[HSE06-D3//r²SCAN+rVV10] RuCp2 adsorbed on fluorinated anatase TiO2(101), with 5.2 terminal F and 5.2 bridging F per nm², molecular adsorbate, areal density 0.86 nm⁻² (remark: not checked against measurements; the program warned about an electronic state; the gap nearly closes, so it's sensitive to the cell and method): adsorption energy (negative if bound) = -0.68 eV
[PBE0-D3(BJ)//ωB97X-D3(BJ)] gaseous ZnMe(nBu), name: butyl(methyl)zinc: IP_vert = 8.66 eV
[r2SCAN meta-GGA] Nb4N3 in I4/mmm, niobium vacancy diffusion, self-diffusion, chemical potentials bounded by the elemental phases or spontaneous vacancy formation, competing compounds not considered (remark: this method missed its lab check; diffusion in real samples may be far faster): activation energy for diffusion including vacancy formation in the niobium-rich limit = 4.84 eV, activation energy for diffusion including vacancy formation in the nitrogen-rich limit = 3.21 eV
[RPBE//r²SCAN+rVV10] initially bare GaN(10-10), after replacing 3.0 N per nm² by 3 Cl each, removal of one surface atom as GaCl3(g), 0.99 nm² cell (remark: not checked against measurements; a rebuilt layer, which a real surface needn't reach; an upper bound): removal energy at the easiest site found, with any ligands taken from the surface = 1.40 eV
[CCSD(T)//ωB97X-D3(BJ)] gas-phase oxygen transfer RhCp + N2O → RhOCp + N2 (remark: the same calculation in ωB97M-V missed its lab check on activation energies; its basis overbinds saddles with such heavy atoms, so the barrier is probably too low): enthalpy of activation at 298 K (triplet pathway, from separated reactants) = -55.5 kJ mol⁻¹
[r²SCAN+SOC + Boltzmann transport with a constant mean free path] ψ-Au3In2, DFT-r2SCAN optimised crystal structure (remark: the same calculation in r2SCAN missed its lab check; the lattice has imaginary phonons at 295 K in one or more functionals): ordinary Hall effect (OHE) coefficient in a weak a-axis magnetic field at 295 K (negative for electrons) = 0.820 ×10⁻¹⁰ m³/C, ordinary weak-field Hall coefficient at 295 K with the field along the c axis (negative for electron-like carriers) = 1.01 ×10⁻¹⁰ m³/C, low-field ordinary Hall constant at 295 K, averaged over field directions (positive if hole-like) = 0.882 ×10⁻¹⁰ m³/C
[HSE06 (relaxed in HSE06)] one N atom replacing one O atom in amorphous In-Ga-Zn oxide (In:Ga:Zn atomic ratio 1:3:2), site: O, original bonds: O–Ga 1.82 Å, O–Ga 1.83 Å, O–Zn 1.99 Å (remark: a learned potential made the glass; not checked against measurements, and a related check on crystals missed; one site in one model): trap depth Ec − Et (+1/0) = 1.28 eV, trap depth Ec − Et (0/−1) = 1.26 eV, trap level Et − Ev (+1/−1) = 1.69 eV, trap level Et − Ev (+1/0) = 1.68 eV, trap level Et − Ev (0/−1) = 1.70 eV
[transition-state theory on rev-vdW-DF2//r²SCAN+rVV10] bare Cu(111) slab, reaction Ru(tmm)(CO)3 → Ru(CO)3* + tmm* (Ru(tmm)(CO)3 = tricarbonyl(trimethylenemethane)ruthenium) at a full inhibitor layer of butanethiol (bound by BuSH → C4H9S* + ½ H2; 6.1 per nm²), 10 Pa gas pressure, 1.48 nm² cell (remark: not checked against measurements; a surface atom is drawn up, over an unknown barrier; from a constrained structure, not a true saddle; its electronic state is in doubt; the final products' energy is unknown; with estimated vibrations): base-10 logarithm of the per-site net rate in s⁻¹ at 150 °C, assuming no competing reactions = -53.8, base-10 logarithm of the per-site net rate in s⁻¹ at 250 °C, assuming no competing reactions = -43.6, base-10 logarithm of the per-site net rate in s⁻¹ at 350 °C, assuming no competing reactions = -36.6
[DD-PBE0 on HSE06 geometries] m-HfO2, hydrogen–fluorine complex (H_i–F_i), charge +1, spin 1/2, about C1 symmetry, nucleus: H with 1 O at 0.97 Å and 1 Hf at 2.41 Å, part of the defect, 4.39 Å from the atom with the most spin: isotropic ¹H HFCC a_iso = 0.16 MHz, electron–nuclear dipolar coupling A_dip of ¹H (A∥ = A_iso + 2A_dip) = 0.82 MHz, spin-up minus spin-down electron count in the atom's Voronoi cell = 0.000 electrons
[r²SCAN+rVV10] vacuum-separated ZrO2 (-111) slab containing 3 cation layers and constructed from the monoclinic structure (space group P21/c), after adsorption of 4 H2O per 44 Å² on each of the two surfaces (remark: not checked against measurements; some molecules are loosely bound and turn easily; sensitive to the arrangement of H): average bond length of OH bonded to 2 cations on the surface with the higher vacuum level = 2.24 angstrom, average partial charge (Bader) on OH attached to 2 cations on the face where the vacuum level is higher = -0.71 e, mean Bader charge of H2O bound to no cations (at the face with the higher vacuum level) = -0.01 e, average bond length of H2O bonded to 1 cation on the surface with the higher vacuum level = 2.34 angstrom, mean q_Bader of H2O bound to 1 cation (face with higher E_vac) = 0.00 e
[r2SCAN meta-GGA] beta-Si3N4 in P63/m, P on Si's site next to a vacancy of Si, charge -3, Cs symmetry, local vibrational mode: the 2nd highest of 3 found about its light atoms, mostly of atoms other than the defect's P, in a phonon gap (remark: its lab check passed, but had no case like this; further local modes may be missing): harmonic frequency ω = 786 cm-1
[PBEsol on HSE06 geometries] Si, carbon–gallium complex (C_i–Ga_Si), charge 0, spin 1/2, about C2v symmetry, nucleus: Si with 4 Si at 2.34 to 2.36 Å, 5.25 Å from the atom with the most spin, mean of 4 alike (remark: the isotropic part lacks core polarization): ²⁹Si isotropic hyperfine coupling constant = -13.8 MHz, silicon-29 dipolar hyperfine coupling constant (A∥ − A_iso)/2 = -1.39 MHz
[PBE0-D3(BJ)//ωB97X-D3(BJ)] gas-phase bond fission of AlCl3(C2H4) yielding AlCl2(C2H4) + Cl (remark: not checked against measurements): BDE at 0 K = 4.24 eV
[r²SCAN-D4//ωB97X-D3(BJ)] the gas-phase dissociative ionization e⁻ + (SiMe2OMe)2O → CH3Si(O)(CH3)OSi(CH3)2OCH3 + CH3⁺ + 2 e⁻, parent molecule: 1,3-dimethoxytetramethyldisiloxane (remark: not checked against measurements): thermodynamic energy threshold E_thr at 0 K = 13.77 eV
[r²SCAN+rVV10] HF adsorbed on fluorinated bixbyite In2O3(111), with 3.4 bridging F per nm², coverage 0.56 per nm², reacted: split into F (on In) and H (on O), 1 F-H bond opened (remark: not checked against measurements; other products may be lower): adsorption energy of the reacted state relative to the gas-phase molecule (negative if exothermic) = -1.22 eV
[transition-state theory on rev-vdW-DF2//r²SCAN+rVV10] bare Mo(110), reaction HfCl4 → HfCl4* (between the inhibitors) at a full inhibitor layer of trimethoxy(propyl)silane (bound by Si(nPr)(OMe)3 → SiC5H13O2* + CH2O* + ½ H2; 2.0 per nm²), less one molecule per cell,, 1.54 nm² cell, gas at 10 Pa (remark: not checked against measurements; from a constrained structure, not a true saddle; the top may be a constrained point on the way into the layer; with estimated vibrations): base-10 logarithm of the per-site net rate in s⁻¹ at 150 °C, assuming no competing reactions = -8.7, base-10 logarithm of the per-site net rate in s⁻¹ at 250 °C, assuming no competing reactions = -4.4, base-10 logarithm of the per-site net rate in s⁻¹ at 350 °C, assuming no competing reactions = -1.6
[CCSD(T)//ωB97X-D3(BJ)] gas-phase dissociative electron attachment e⁻ + SiH(OEt) → SiH⁻ + OEt (remark: not checked against measurements; a structure keeps a stray imaginary mode): thermodynamic energy threshold E_thr at 0 K = 3.44 eV
[CCSD(T)//ωB97X-D3(BJ)] electron-impact fragmentation of CF2=CH gas into the cation C2HF⁺ and the atomic anion F⁻, parent molecule: 2,2-difluorovinyl radical (remark: not checked against measurements): thermodynamic energy threshold E_thr at 0 K = 10.49 eV
[ωB97X-D3(BJ)] gas-phase reaction Al(CH3CH(CH3)O)(CH3)2 + SiCl(OSiH3)3 → Al(CH3)2Cl + Si(OSiH3)3(OCH(CH3)2), second reactant: a molecular model of a chloride; surface modeled: silica: length of the reacting Al–O bond in the first reactant = 1.70 angstrom, Mayer bond order of the reacting Al-O bond in the first reactant = 1.14, Hirshfeld charge of Al in the first reactant = 0.61 e, Si–Cl bond length (reacting bond, second reactant) = 2.06 angstrom, Si–Cl Mayer bond order in the second reactant (reacting bond) = 1.12, q(Si) (Hirshfeld, reacting atom of reactant 2) = 0.57 e
[HSE06 on r²SCAN+rVV10 geometries] tetragonal (P42/nmc) ZrO2 with Al on 3.12% of the cation sites, Ga on 3.12% of the cation sites and compensating vacancies on 1.56% of the O sites, stress-free, one quasi-random Zr30AlGaO63 cell (remark: the same calculation in r2SCAN+rVV10 missed its lab check): energy referenced to the polar Pca21 structure = -0.7 meV per formula unit
[transition-state theory on HSE06-D3(BJ)//r²SCAN+rVV10 (no better than guessing on published processes)] wurtzite CoO(0001) with 5.7 bridging OH per nm² (a model of cobalt's native oxide) versus amorphous SiO2 with 4.1 OH per nm², initial uptake of HfCl4 after the inhibitor aniline (100 Pa; a full layer wherever it stays), precursor at 10 Pa (remark: r2SCAN+rVV10 missed its lab check on sticking probabilities; first steps on ideal surfaces, not a film's selectivity; one patch of a glass that a learned potential made; the slab has a lower form; this approach missed its lab check on selectivity; uptake on oxidised Co may be too high): log10 of the uptake rate ratio, surface-oxidized Co versus SiO2, 150 °C = 0.0, log10 of the uptake rate ratio, surface-oxidized Co versus SiO2, 250 °C = 0.0, log10 of the uptake rate ratio, surface-oxidized Co versus SiO2, 350 °C = 0.0
[optB88-vdW//rev-vdW-DF2] CCCCC* dissociation to CCC* + C2* on Al3Ta(110)-Al (remark: the same calculation in rev-vdW-DF2 missed its lab check): forward activation barrier from the adsorbed reactant = 0.89 eV
[r²SCAN+SOC] YCoAl2 in Cmcm, r2SCAN-optimized geometry with lattice parameters a < c < b: areal ballistic conductance for transport normal to the (001) plane = 0.524 ×10¹⁵ S/m², areal ballistic conductance for transport normal to the (100) plane = 0.632 ×10¹⁵ S/m², areal ballistic conductance for transport normal to the (010) plane = 0.393 ×10¹⁵ S/m², areal ballistic conductance for transport normal to the (110) plane = 0.613 ×10¹⁵ S/m², areal ballistic conductance for transport normal to the (101) plane = 0.619 ×10¹⁵ S/m², areal ballistic conductance for transport normal to the (011) plane = 0.513 ×10¹⁵ S/m²
[optB88-vdW//rev-vdW-DF2] surface reaction SiH3N(C(CH3)(NCH3))(CH3)(ads) → SiH2N(C(CH3)(NCH3))(CH3)(ads) + H(ads) on Ru(10-15) (remark: the same calculation in rev-vdW-DF2 missed its lab check; it probably has a faster way to split): forward activation barrier from the adsorbed reactant = 0.03 eV, ETS − E(gas-phase reactant) = -4.33 eV